Calculations on a complex of aluminum-site carbon and aluminum-site silicon (C_Al–Si_Al) in α-aluminium oxide (charge +1, spin 1/2, about C3 symmetry, nucleus: O with 4 Al at 1.84 to 1.96 Å, 2.57 Å from the atom with the most spin, mean of 3 alike) with r²SCAN on HSE06 geometries yield a ¹⁷O nuclear quadrupole coupling e²Qq/h of 2.40 MHz and a net spin within the atom's Voronoi cell of 0.018 electrons. Calculations on an H atom (neighbours Ga at 1.68 Å (which has 3 O), Zn at 1.75 Å (3 O); nearest O at 2.79 and 2.98 Å) at an O vacancy holding one H (charge +1; as H on metal; the missing O was bonded to 1 Ga and 2 Zn; nearest metals Ga at 1.8 Å, Zn at 1.9 Å, Zn at 2.6 Å, Zn at 3.4 Å and Ga at 3.4 Å) in a-Ga-Zn-O (cation ratio Ga:Zn = 1:2) with r2SCAN meta-GGA (remark: such values missed their lab check, which had only other elements; a learned potential made the glass) yield a quadrupolar coupling C_Q(²H) of 0.070 MHz and an electric-field-gradient (EFG) asymmetry η of 0.27. With r²SCAN molecular dynamics, we obtain for the recoil ejection of Cl from the surface of initially bare Mo(110), then modified (added Cl: 1.2 per nm²) (kick along the outward normal to the Cl atom, which has 3 Cl-Mo bonds to the surface and is outermost, 0.84 nm² cell at 0 K) (remark: not checked against measurements) an estimated outward kinetic energy of the ejected Cl atom after a recoil of 4.639 eV of 0.13 eV and an estimated outward kinetic energy of the ejected Cl atom after a recoil of 6.489 eV of 2.01 eV. Calculations on the etch step (*O)2(*SiCl)SiCl + Cl(g) → (*O)2SiCl2 + *SiCl• (Cl• breaking the Si-Si dimer bond; O inserted in two of its back bonds) on Si(100)(2×1)-Cl, one Cl atop each dimer atom (simulation cell with a 1.18 nm² cross-section parallel to the surface) with transition-state theory on RPBE//r²SCAN+rVV10 (remark: r2SCAN+rVV10 missed its lab check on barriers; a lower path may exist; semilocal DFT tends to lower or remove radicals' barriers; without the halogen atom's spin-orbit coupling) yield a log10 of the rate of passing over the activation barrier in s⁻¹ per available site, gas reactant at 1 Torr, 25 °C of -3.7, a log10 of the rate of passing over the activation barrier in s⁻¹ per available site, gas reactant at 1 Torr, 250 °C of -0.3 and a log10 of the rate of passing over the activation barrier in s⁻¹ per available site, gas reactant at 1 Torr, 600 °C of 1.6. Calculations on an O atom (bonded to 1 In, 1 Ga and 2 Zn; 2.84 Å from the defect) at interstitial H (charge -1; as H on metal; nearest metals Zn at 1.8 Å, Zn at 1.8 Å, Zn at 2.5 Å, Zn at 2.7 Å and In at 3.0 Å) in amorphous In-Ga-Zn oxide (In:Ga:Zn = 1:1:2) with r2SCAN meta-GGA (remark: such values missed their lab check; a learned potential made the glass; usually not the lowest form at this charge) yield an electric quadrupole coupling constant C_Q of the O-17 nucleus of 2.07 MHz and an electric-field-gradient (EFG) asymmetry η of 0.56. With r2SCAN meta-GGA, we obtain for a hydroxyl's H at interstitial H (charge +1) in a-In-Zn-O (cation ratio In:Zn = 1:5) (remark: such values missed their lab check, which had only other elements; a learned potential made the glass; some sites include a lasting rearrangement of the glass) an absolute ²H quadrupole coupling constant C_Q, averaged over 27 sites of 0.224 MHz, a ²H nuclear quadrupole coupling constant C_Q (absolute value, minimum over 27 sites) of 0.129 MHz, a largest absolute ²H quadrupole coupling constant C_Q among 27 sites of 0.306 MHz, a standard deviation (1σ) of the magnitude of the ²H quadrupolar coupling constant C_Q over 27 sites of 0.056 MHz, a mean magnitude of the ²H quadrupolar coupling constant C_Q over the 6 sites whose O is bonded to 1 In and 2 Zn of 0.218 MHz and an average absolute quadrupolar coupling constant C_Q of H-2, 19 sites with its O bonded to 3 Zn of 0.228 MHz. With r²SCAN + T-matrix and Boltzmann transport, we obtain for interstitial Fe in wurtzite GaN (P63mc) (charge +3, 5 unpaired electrons, no free-carrier scattering, 1e20 defects/cm³, averaged over directions) (remark: this method missed its lab check on dopants that give free carriers; the defect's scattering is probably a little low; leaves out scattering by the defect's spin or reorientation) a lattice contribution to the thermal conductivity at 200 K of 148 W m⁻¹ K⁻¹, a lattice contribution to the thermal conductivity at 400 K of 75.8 W m⁻¹ K⁻¹ and a lattice contribution to the thermal conductivity at 600 K of 54.6 W m⁻¹ K⁻¹. Calculations on the reaction CH3OH* → CH3* + OH* on Ru(0001) precovered with 2.9 tmm per nm² (1.02 nm² cell, tmm: trimethylenemethane) with rev-vdW-DF2 (remark: this method missed its lab check on clean surfaces' barriers; a lower path, on which other bonds change too, may exist; only an estimate, as no saddle converged) yield an activation energy from the adsorbed reactant of 1.86 eV, an E_a of the reverse step, with the products adsorbed apart as the reference of 2.40 eV and a transition-state level on the energy profile, with the gas-phase reactant as zero of 1.60 eV. Calculations on diffusion of the pair of substitutional Al and a vacancy on Si sites along the (113) twin boundary in C54 TiSi2 (cell setting with a < b < c) with RPBE (remark: not checked against measurements; may depend on the cell's width) yield a migration energy along [1-10] of 1.21 eV, an E_a for in-plane migration perpendicular to [1-10] of 2.16 eV, a lowest-direction migration energy relative to bulk of 0.50 eV and a migration barrier in the easiest direction minus the bulk's, plus the segregation energy of -1.79 eV. With r2SCAN meta-GGA, we obtain for F bound to the Ti vacancy in Ti2AlN (titanium aluminum nitride) (P6_3/mmc) (F with 1 Al and 2 Ti neighbors) a minimum F-Al distance of 1.74 Å, a minimum F-Ti distance of 2.11 Å, a shortest distance from F to the ideal lattice position of a remaining Al atom of 1.49 Å and an off-centre distance of F from the nearest Ti vacancy site of 1.6 Å. Calculations on the reaction O-H* + SiCl4 + NMe3 → O-SiCl3* + NMe3·HCl (first ligand exchange) on (101) face of α-cristobalite (SiO2) bearing 4.9 single silanols (≡Si–OH) per square nanometre (calculated in a cell of 1.63 square nanometers) with r²SCAN+rVV10 yield a highest occupied level of the slab relative to the vacuum level before the reaction of -8.31 eV, an E_LUMO of the slab vs. vacuum (before the step) of -1.59 eV, an ε_HOMO of the product slab relative to the vacuum level after removal of any volatile product of -8.08 eV and a post-reaction slab LUMO (vs. vacuum, any volatile product removed) of -1.61 eV. With PBEsol ΔSCF on r²SCAN+rVV10 geometries, we obtain for a surface Co atom (bonded to 9 Co, and to 2 C and Co of the adsorbate; 0.3 Å above the adsorbate-free surface's top heavy atom) beside the adsorbed product of the step CCTBA → CO* + C11H10Co2O5* (CCTBA dissociates at its Co-C bond) on clean Co(0001) (at a coverage of 1.19/nm²) (remark: its lab check passed, but had no case like this; its calibration, in a metal, may not carry over; the product may have lower forms; about the mean of a spin-split line) a Co 2p3/2 core-level binding energy (CLBE, Fermi-level reference, aligned to one measured peak) of 778.01 eV. With r2SCAN meta-GGA, we obtain for Al segregated at the Σ9 (114)[1-10] symmetric tilt grain boundary in bcc W (replacing the least crowded tungsten atom, one solute atom for every 0.85 nm²) (remark: this method missed its lab check) an energy of the segregated solute minus that of the solute on a substitutional site in bulk W of -0.37 eV. Calculations on the etch step (*P)2(*PH)GaCl → the surface without it + GaCl(g) (GaCl leaving; once the site has reacted with 1 HCl) on clean GaP(110) surface (simulation cell with a 1.25 nm² cross-section parallel to the surface) with HSE06-D3(BJ)//r²SCAN+rVV10 (remark: not checked against measurements; it's only for a move to another site) yield a surface reaction energy before product desorption of 2.10 eV. Calculations on an ordered monolayer of the carboxylic acid C7H5F9O2 (R-COOH → RCOO* + ½ H2, R = 1H,1H,2H,2H-perfluorohexyl) on bare Au(111) (2.75 molecules per nm², 1 per cell) with rev-vdW-DF2 (remark: this kind of calculation missed its lab check; without the herringbone reconstruction) yield a height of the monolayer's topmost atom above that of the uncoated surface, excluding hydrogen atoms of 8.8 Å. With r2SCAN meta-GGA, we obtain for the bound vacancy–fluorine pair in vanadium (Im-3m) (F neighboring 5 V, incl. vacancy formation, μ_F from HF with H2 as product) (remark: not checked against measurements; run without spin, though r2SCAN would give the crystal moments) a solution energy without ZPE correction of 1.64 eV and a heat of solution with zero-point correction of 1.58 eV.